WTiN [Cm], -2.25% biaxial strain in the (001) plane; PBEsol; near-Fermi-level density of states (DOS, window half-width ≈ 0.2 eV) 0.357 states/eV per atom; elastic strain energy 19.17 meV per atom; ⟨σ_∥⟩ (tension positive) -11.56 GPa
MoAg [P4/mmm], -1.2% biaxial strain in the (001) plane; AM05; near-Fermi-level density of states (DOS, window half-width ≈ 0.2 eV) 0.644 states/eV per atom; average Fermi velocity 5.989 10⁵ m/s; ⟨σ_∥⟩ (tension positive) -5.003 GPa
Sc2AgAu [Fm-3m]; PBEsol; near-Fermi-level density of states (DOS, window half-width ≈ 0.2 eV) 0.788 states/eV per atom; average Fermi velocity 4.170 10⁵ m/s
RuNi [P4/mmm], +1.5% uniaxial strain along [100]; WC; near-Fermi-level density of states (DOS, window half-width ≈ 0.2 eV) 1.344 states/eV per atom; average Fermi velocity 3.808 10⁵ m/s
CuSn3O4 [Pmm2]; PBE+D3; near-Fermi-level density of states (DOS, window half-width ≈ 0.2 eV) 0.202 states/eV per atom
Fe2C [Pnnm], spins alternating (100) planes; PBEsol; near-Fermi-level density of states (DOS, window half-width ≈ 0.2 eV) 1.564 states/eV per atom; highest spin magnetic moment among all atomic sites 0.633 μB; energy relative to the ferromagnetically initialized state 127.4 meV per Fe atom
NbP [Fm-3m]; LAK; near-Fermi-level density of states (DOS, window half-width ≈ 0.2 eV) 0.652 states/eV per atom
Pb3La [Pm-3m]; LDA; near-Fermi-level density of states (DOS, window half-width ≈ 0.2 eV) 0.680 states/eV per atom; Hill shear modulus 24.84 GPa; Hill Young's modulus E_H 65.43 GPa; elastic stiffness c11 80.56 GPa; elastic stiffness c12 49.03 GPa; elastic stiffness c44 33.70 GPa
ReMoS2Se2 [P3m1]; PBE+D3(BJ); near-Fermi-level density of states (DOS, window half-width ≈ 0.2 eV) 0.472 states/eV per atom
AlRuCe2O6 [P4/mmm]; PBEsol (remark: doubtful); near-Fermi-level density of states (DOS, window half-width ≈ 0.2 eV) 1.492 states/eV per atom
CuGaInO4 [R3m]; PBE+D3(BJ); near-Fermi-level density of states (DOS, window half-width ≈ 0.2 eV) 0.298 states/eV per atom; electron spin polarization in an energy window around E_F -88.40 %; highest spin magnetic moment among all atomic sites 0.617 μB
MoMnB2 [I-4m2]; LDA; near-Fermi-level density of states (DOS, window half-width ≈ 0.2 eV) 0.390 states/eV per atom; electron spin polarization in an energy window around E_F -13.85 %; highest spin magnetic moment among all atomic sites 1.569 μB
Bi4P3Cl3 [C2/m], -1.5% biaxial strain in the (001) plane; LDA; near-Fermi-level density of states (DOS, window half-width ≈ 0.2 eV) 0.321 states/eV per atom
Al4CuRh [I422]; PBEsol (remark: doubtful: the k-mesh, or the interpolation on it, may be too coarse); near-Fermi-level density of states (DOS, window half-width ≈ 0.2 eV) 0.375 states/eV per atom
hcp Au, -1.6% biaxial strain in the (11-20) plane; PBE+D3; near-Fermi-level density of states (DOS, window half-width ≈ 0.2 eV) 0.305 states/eV per atom; average Fermi velocity 12.07 10⁵ m/s; ⟨σ_∥⟩ (tension positive) -0.772 GPa
ZrVW [Imma]; PBE; near-Fermi-level density of states (DOS, window half-width ≈ 0.2 eV) 1.201 states/eV per atom